Computed values

CdCrF4 (P21/c) by r2SCAN+U (remark: the magnetic order is undecided) -> magnetic moment 0.67 Bohr magnetons per atom